First-principles data

HISS + one-dimensional multiphonon theory with HSE06 coupling predicts that a B dopant on a C site paired with the Si vacancy in 4H-SiC (C_h–Si_k site pair, total magnetization 1 μ_B (q = -2) and 0 μ_B (q = -3)) (remark: the same atoms are lower as another defect; such values missed their lab check badly, and real capture can be far faster) has a direct multiphonon capture cross-section at 300 K (electron capture at charge -2) of 4.2e-20 cm².
DD-r2SCAN + one-dimensional multiphonon theory with HSE06 coupling gives a substitutional In dopant paired with a C interstitial defect in diamond cubic Si (space group No. 227) (μ_tot(q = 0) = 1 μB, μ_tot(q = -1) = 0 μB) (remark: from an extrapolated curve; other routes probably dominate; such values missed their lab check badly, and real capture can be far faster) a direct multiphonon capture cross-section at 300 K (hole capture at charge -1) of 1.5e-21 cm².
r2SCAN + one-dimensional multiphonon theory with HSE06 coupling predicts that an Al dopant on a Si site paired with a Si-on-N antisite defect in beta-Si3N4 (3-coordinate N site, mean N–Si bond length 1.74 Å, spin-only moments 1 μB (charge -1) and 0 μB (charge -2)) (remark: one charge is never the lowest (negative U); the pair isn't bound at some charges; from an extrapolated curve; other routes probably dominate; such values missed their lab check badly, and real capture can be far faster) has a direct multiphonon capture cross-section at 300 K (hole capture at charge -2) of 2.2e-21 cm².
HISS + one-dimensional multiphonon theory with HSE06 coupling gives B on Si's site next to interstitial Cu in α-quartz SiO2 (space group P3221) (net spin 1 μB at charge +1 and 0 μB at charge 0) (remark: from an extrapolated curve; depends on where the coupling is taken; such values missed their lab check badly, and real capture can be far faster) a direct multiphonon capture cross-section at 300 K (hole capture at charge 0) of 7.2e-22 cm².